formula, space group, functional, remark, highest-frequency Γ mode without LO–TO splitting [1/cm]
LiIrSc2, Fm-3m, LDA, without LO-TO splitting, 418